hydroxylated monoclinic HfO2(001), with 7.6 bridging OH per nm², then modified (added HF: 0.9 per nm²), recoil ejection of HfF from the surface, outward normal recoil of the entire HfF group, E = 18.02 eV (6 Hf-O bonds to the substrate, Hf depth 1.90 Å from the topmost atom), 1.06 nm² lateral cell, 0 K, 1 trajectory, ejected fragment = kicked atoms + ligands carried along − any that split off / r2SCAN molecular dynamics (remark: may be off, as the trajectory didn't conserve energy well) / kinetic energy of the departing fragment along the surface normal at t = 276.21 fs: 2.39 eV